DFT results

LaZnSbO (space group P4/nmm) | r2SCAN meta-GGA | net spin moment: 0.00 Bohr magnetons per atom
La2ZnSb4 (space group P-4m2) | r2SCAN+rVV10 | net spin moment: 0.00 Bohr magnetons per atom
Sc2GeTe4 (space group C2/m) | r2SCANh | net spin moment: 0.00 Bohr magnetons per atom
Hg3CdSe4 (space group I-42m) | r2SCAN+rVV10 | net spin moment: 0.00 Bohr magnetons per atom
Y4IrIn (space group F-43m) | DFT (PBEsol) | net spin moment: 0.00 Bohr magnetons per atom
Hf5Te (space group C2/m) | r2SCAN meta-GGA | net spin moment: 0.00 Bohr magnetons per atom
Ca4ZrN4 (space group P-1) | r2SCAN+rVV10 | net spin moment: 0.00 Bohr magnetons per atom
Cu2CdGeTeSe3 (space group Cm) | r2SCAN meta-GGA | net spin moment: 0.00 Bohr magnetons per atom
Ti2Rh3Cu (space group P-3m1) | r2SCAN meta-GGA | net spin moment: 0.00 Bohr magnetons per atom
LiCa7Si8Te8O48 (space group P1) | r2SCANh | net spin moment: 0.01 Bohr magnetons per atom
Tl2Cu2SnTe4 (space group Ibam) | HSE06 hybrid DFT | net spin moment: 0.00 Bohr magnetons per atom
Cs2(NO2)(NO3) (space group Ima2) | r2SCAN+rVV10 | net spin moment: 0.00 Bohr magnetons per atom
Sc2Ti3Ge4 (space group Pnma) | r2SCAN meta-GGA | net spin moment: 0.23 Bohr magnetons per atom
oxygen difluoride (space group Pnma) | r2SCAN+rVV10 | net spin moment: 0.00 Bohr magnetons per atom
Ta24W7Fe (space group Fm-3m) | r2SCAN meta-GGA | net spin moment: 0.00 Bohr magnetons per atom
Tb5NiS4 (space group C2/m) | r2SCAN meta-GGA (remark: 4f moments left out) | net spin moment: 0.00 Bohr magnetons per atom
Sc6SeO12 (space group R-3) | r2SCAN meta-GGA | net spin moment: 0.00 Bohr magnetons per atom
Ca3Ni2As3 (space group Cmcm) | r2SCAN meta-GGA | net spin moment: 0.00 Bohr magnetons per atom
U2Re3Si5 (space group P4/mnc) | r2SCAN meta-GGA | net spin moment: 0.00 Bohr magnetons per atom
Hf2MoAl (space group P4/mmm) | r2SCAN meta-GGA | net spin moment: 0.00 Bohr magnetons per atom
La2Bi4O9 (space group C2) | r2SCAN+rVV10 | net spin moment: 0.00 Bohr magnetons per atom
Hg3W2O9 (space group P21/m) | HSE06 hybrid DFT | net spin moment: 0.00 Bohr magnetons per atom
InGaAl2O6 (space group C2/c) | r2SCAN+rVV10 | net spin moment: 0.00 Bohr magnetons per atom
V6IrAl (space group Pm-3) | r2SCAN meta-GGA | net spin moment: 0.00 Bohr magnetons per atom
La2Zn2O5 (space group Pnma) | r2SCAN meta-GGA | net spin moment: 0.00 Bohr magnetons per atom
Cr8Hf7VF48 (space group I4/mmm) | r2SCAN+U (remark: the magnetic order is undecided) | net spin moment: 0.04 Bohr magnetons per atom
AgFeMo2O8 (space group C2/c) | r2SCAN+rVV10 | net spin moment: 0.00 Bohr magnetons per atom
LuCu4Rh3(SO4)8 (space group C2/m) | HSE06 hybrid DFT | net spin moment: 0.00 Bohr magnetons per atom
NiWO4 (space group Cmmm) | r2SCAN meta-GGA | net spin moment: 0.00 Bohr magnetons per atom
Tl2TeO2F4 (space group C2/m) | r2SCAN+rVV10 | net spin moment: 0.00 Bohr magnetons per atom
InClF2 (space group P42/mnm) | r2SCAN+rVV10 | net spin moment: 0.00 Bohr magnetons per atom
YFeAl5 (space group P4/mmm) | r2SCAN meta-GGA | net spin moment: 0.00 Bohr magnetons per atom